Bi2Mg4O9 (#165), oxygen-site nitrogen, Wyck. 6f, x/a = 0.3, y/b = 0, z/c = 0.25 | r²SCAN with HSE06 band edges | zero-phonon transition energy for hole capture by the q = -1 defect 2.24 eV | relaxation energy for hole capture in charge state -1 0.84 eV | mean phonon energy ħω for hole capture at q = -1 55 meV | lower bound on the electron–phonon coupling strength (Huang–Rhys S) for hole capture at defect charge -1 15.3 | classical barrier for nonradiative hole capture in charge state -1 0.58 eV | photoluminescence peak energy for radiative recombination of a valence-band hole with the defect in charge state -1 1.40 eV
alpha-titanium nitride iodide, interstitial titanium | r²SCAN+rVV10 with HSE06 band edges (remark: further charges may be stable) | (+4/+3) thermodynamic transition level above the valence band edge 0.46 eV | (+4/+3) thermodynamic transition level below the conduction band edge 0.08 eV | (+3/+2) thermodynamic transition level above the valence band edge 0.50 eV | (+3/+2) thermodynamic transition level below the conduction band edge 0.05 eV | (+2/+1) thermodynamic transition level above the valence band edge 0.52 eV | (+2/+1) thermodynamic transition level below the conduction band edge 0.02 eV
CeB2C (R-3m), (0001) surface, ending in Ce over Ce and B6C3 | DFT (r2SCAN) | workfunction 2.89 eV
CsTmSiS4 (P212121), (010) surface, ending in half a plane of S over S, from the bulk band edges | r²SCAN+rVV10 (remark: 4f levels left out) | ionisation energy 6.21 eV
Nb3Te2S2 (#176), random alloy | r²SCAN+rVV10 | alloy formation energy relative to the end members 59.7 meV atom⁻¹ | regular solution parameter Ω 0.418 eV per shared site | density 6.28 g/cm^3 | deviation from Vegard's law, (V − V_Vegard)/V_Vegard 0.6 %
KLuS2 (potassium lutetium sulfide) (#166), (0001) surface plane, a half-occupied layer of K termination above S | DFT (r2SCAN) (remark: The ionisation energy lies outside the usual range, so it may be wrong) | γ_surf 0.61 J/m²
zinc-blende SiGe (F-43m), P on Ge's site next to a vacancy of Ge, an ordered alloy | hybrid DFT (HSE06) (remark: P_Ge–v_Ge(-1) can rearrange into a lower defect; the host may rearrange around P_Ge–v_Ge(-1); P_Ge–v_Ge can rearrange into a lower defect; v_Ge(-1) can rearrange into a lower defect) | binding energy Eb (energy released on pairing) for Fermi energy at mid-gap 0.86 eV
Ge4SeS3 (#2), sulfur-site nitrogen, on the 2i (0.21, 0.69, 0.15) site | hybrid DFT (HSE06) (remark: further charges may be stable) | (0/-1) thermodynamic transition level above the valence band edge 0.19 eV | (0/-1) thermodynamic transition level below the conduction band edge 1.45 eV
bixbyite In2O3 (Ia-3), vacancy of In next to interstitial H | DFT (r2SCAN) | metastable (0/-1) thermodynamic transition level above the valence band edge 0.78 eV | metastable (-1/-2) thermodynamic transition level above the valence band edge 0.93 eV
MgZnTe2 (#122), zinc-site aluminum, at the chemical potential limit most favorable to the defect | r²SCAN+rVV10 with HSE06 band edges (remark: further charges may be stable) | formation energy in the +1 charge state with the Fermi level at the valence band maximum -1.23 eV | formation energy in the -1 charge state with the Fermi level at the valence band maximum 3.56 eV
hexagonal boron nitride, diffusion of interstitial sulfur, doubly negative | CCSD(T) embedded in RPA+ (remark: this method missed its lab check) | migration barrier in the (0 0 1) plane 0.85 eV
SrY2F8 (#12), fluorine vacancy defect, 8j site at (0.19, 0.14, 0.57) | r²SCAN with HSE06 band edges (remark: further charges may be stable) | unpaired electron number in the q = +1 state 0.00 | unpaired electron number in the q = 0 state 1 | unpaired electron number in the q = -1 state 0.00
beta-Si3N4 (P63/m), interstitial H next to interstitial O | hybrid DFT (HSE06) (remark: the host may rearrange around H_i–O_i(-1)) | M_tot (q = -1) 0 Bohr magnetons
Na2BeSiO4 (#14), interstitial oxygen | r²SCAN with HSE06 band edges | zero-phonon transition energy for hole capture by the q = -1 defect 3.69 eV | relaxation energy for hole capture in charge state -1 2.25 eV | mean phonon energy ħω for hole capture at q = -1 44 meV | lower bound on the electron–phonon coupling strength (Huang–Rhys S) for hole capture at defect charge -1 51.8 | classical barrier for nonradiative hole capture in charge state -1 0.23 eV | photoluminescence peak energy for radiative recombination of a valence-band hole with the defect in charge state -1 1.44 eV
CaF2 (calcium difluoride) (#225), fluorine–fluorine complex (F_i–F_i) | hybrid DFT (HSE06) | binding energy Eb (energy released on pairing) for F_i^0 + F_i^0 ⇌ (F_i-F_i)^0 0.15 eV | binding energy Eb (energy released on pairing) for F_i^-1 + F_i^0 ⇌ (F_i-F_i)^-1 0.11 eV | binding energy Eb (energy released on pairing) for F_i^-1 + F_i^-1 ⇌ (F_i-F_i)^-2 -0.21 eV
ZnPt3O6(021) surface (#65), 2 O termination above O | DFT (r2SCAN) | bulk CBM minus lowest unoccupied surface-state energy 0.55 eV | azimuthally averaged tensile surface stress 2.1 N/m
Sr2Mg(BO3)2(11-2) surface (#12), 2 O termination above Sr | DFT (r2SCAN) | occupied surface-state energy relative to the VBM 0.41 eV | bulk CBM minus lowest unoccupied surface-state energy 0.75 eV | azimuthally averaged tensile surface stress 0.4 N/m
chalcopyrite silver aluminum disulfide, aluminum-site silicon | DD-RSH-CAM | (+1/-1) thermodynamic transition level above the valence band edge 3.38 eV | (+1/-1) thermodynamic transition level below the conduction band edge 0.47 eV
K2NaFeO3(111) surface (#67), K termination above O, from the bulk band edges | r²SCAN+U | ionisation energy 3.06 eV
Sc6NbO12 (R-3), (0001) surface, ending in 3 O over 3 O and 3 Sc | DFT (r2SCAN) | workfunction 6.58 eV
Rb2ZnH4(001) surface (#62), Rb termination above 2 H, from the bulk band edges | DFT (r2SCAN) | conduction band minimum below the vacuum level -0.24 eV
Ba2Ir0.733Sn0.267O4 (#139), random alloy | DFT (r2SCAN) | cell volume per atom 15.7 Å³/atom
pentahydroborite (CaB2O(OH)6·2H2O), neutral oxygen vacancy defect, 2i site at (0.36, 0.91, 0.35), O-rich conditions | r²SCAN+rVV10 | energy of formation 3.77 eV
BaSi6ON8 (Imm2), O vacancy | r²SCAN with HSE06 band edges (remark: further charges may be stable) | unpaired electron number in the q = 0 state 0.00 | unpaired electron number in the q = -1 state 1 | unpaired electron number in the q = -2 state 0.00